Calculated properties

r2SCAN+rVV10 predicts that Br incorporated on the Te sublattice in merenskyite (palladium ditelluride) (1 in 18) (remark: doubtful: it includes the strain energy of another functional's geometry) has a substitutional energy of -0.2 eV.

SOGGA predicts that Sn incorporated on the Sb sublattice in Ca6NiSb2 (calcium nickel antimonide) in P-62m (1 in 12) (remark: doubtful: it includes the strain energy of another functional's geometry) has a substitutional energy of 0.9 eV.

DFT (LDA) predicts that In incorporated on the Nb sublattice (3-fold site) in hexagonal perovskite Nb4Ba5O15 (1 in 4) (remark: doubtful: it includes the strain energy of another functional's geometry) has a substitutional energy of 9.3 eV.

PET-OMat-S (machine-learned potential) predicts that Au incorporated on the Ni sublattice (next to 8 Ni and 4 Pt) in FePt3Ni12 intermetallic in Fmmm (1 in 24) has a substitutional energy of 0.6 eV.